| formula | space group | system | theory | result |
|---|---|---|---|---|
| monoclinic AlScO₃(001) surface | C2/m, No. 12 | 11.5 Å film | rigid-ion Morse (force field) | surface energy 2.3 J/m^2 |
| Al7P2As5 | R3m | S substituting for As (site 4 of 5), 1 in 15 | DFT (r2SCAN) | lattice constant a 3.966 Å; c 67.98 Å; average bond length at the dopant site (4 nearest neighbors) 2.446 Å; change in average atomic volume -0.700 % |